Task: estimate the RPBE//r2SCAN+rVV10 result for the ligand transfer F* + BBr3 → Br* + BFBr2, which hands Br to a top Si atom (originally bonded to 3 O and 1 F) on amorphous SiO2 with 4.1 F per nm² (1.45 nm² cell) (remark: r2SCAN+rVV10 missed its lab check on barriers; one patch of a glass that a learned potential made; the surface is metastable, as it has a lower form).
Answer: reaction barrier with respect to the adsorbed reactant 1.43 eV, relative energy of the transition state, with the separated reactants as zero 1.83 eV, energy barrier of the back reaction from the adsorbed products 1.02 eV and maximum energy climb along the path through desorption, from any state to a later one 1.83 eV